compound  symmetry  system  theory  remark  result
C-type yttrium oxide  -  N_O-N_O associate, energetically preferred configuration in each charge state  DFT (r2SCAN)  the supercell may bias an open shell's anisotropy; not checked against measurements  minimum dE_f/dε over defect orientations for biaxial tensile strain in the (001) plane, q = +3, E_F at the VBM -163 meV/%; upper bound over defect orientations of the formation energy change per unit tensile biaxial strain in the (001) plane, charge +3, Fermi level at VBM -39 meV/%; lowest slope of formation energy vs. tensile strain among defect orientations, uniaxial stress along [110], charge +3, Fermi level at the valence band maximum -73 meV/%; max. dE_f/dε over orientations (uniaxial stress ∥ [110], tensile ε > 0, q = +3, E_F = E_VBM) 20 meV/%
rhombohedral LaAlO3  R-3c  N on O's site next to a vacancy of Al, in its lowest form at each charge  DD-r²SCAN  rough, as the host's stress is far from linear; the pair may not be bound; the supercell may bias an open shell's anisotropy; not checked against measurements  dE_f/dε_∥ ((001) biaxial strain, tension positive, charge state -3, E_F = E_VBM) -240 meV/%; lowest slope of formation energy vs. tensile strain among defect orientations, uniaxial stress along [100], charge -3, Fermi level at the valence band maximum -68 meV/%; max. dE_f/dε over orientations (uniaxial stress ∥ [100], tensile ε > 0, q = -3, E_F = E_VBM) -40 meV/%
β-Ga2O3  C2/m  Be on Ga's site next to Ge on Ga's site, in its lowest form at each charge  DD-r²SCAN  the supercell may bias an open shell's anisotropy; not checked against measurements  dE_f/dε_∥ ((001) biaxial strain, tension positive, charge state +1, E_F = E_VBM) 159 meV/%; rate of change of formation energy with axial tensile strain, stress applied along [100] only, charge +1, electron chemical potential at the valence band maximum 25 meV/%
monoclinic zirconia  P2_1/c  Nb_Zr-Sr_Zr associate, energetically preferred configuration in each charge state  DD-r²SCAN  the supercell may bias an open shell's anisotropy; not checked against measurements  dE_f/dε_∥ ((001) biaxial strain, tension positive, charge state -2, E_F = E_VBM) -280 meV/%; rate of change of formation energy with axial tensile strain, stress applied along [100] only, charge -2, electron chemical potential at the valence band maximum -143 meV/%
baddeleyite-type hafnium oxide  -  Mg_Hf-W_Hf associate, energetically preferred configuration in each charge state  hybrid DFT (HSE06)  the supercell may bias an open shell's anisotropy; not checked against measurements  dE_f/dε_∥ ((001) biaxial strain, tension positive, charge state -2, E_F = E_VBM) -13 meV/%; rate of change of formation energy with axial tensile strain, stress applied along [100] only, charge -2, electron chemical potential at the valence band maximum -71 meV/%
α-Al2O3  R-3c  Mg on Al's site next to Y on Al's site, in its lowest form at each charge  DD-r²SCAN  the supercell may bias an open shell's anisotropy; not checked against measurements  dE_f/dε_∥ ((001) biaxial strain, tension positive, charge state +1, E_F = E_VBM) -556 meV/%; lowest slope of formation energy vs. tensile strain among defect orientations, uniaxial stress along [100], charge +1, Fermi level at the valence band maximum -247 meV/%; max. dE_f/dε over orientations (uniaxial stress ∥ [100], tensile ε > 0, q = +1, E_F = E_VBM) -158 meV/%
quartz (silica)  P3_221  Al_Si-Cu_i associate, energetically preferred configuration in each charge state  DFT (r2SCAN)  the supercell may bias an open shell's anisotropy; not checked against measurements  dE_f/dε_∥ ((001) biaxial strain, tension positive, charge state +1, E_F = E_VBM) -82 meV/%; lowest slope of formation energy vs. tensile strain among defect orientations, uniaxial stress along [100], charge +1, Fermi level at the valence band maximum -74 meV/%; max. dE_f/dε over orientations (uniaxial stress ∥ [100], tensile ε > 0, q = +1, E_F = E_VBM) -10 meV/%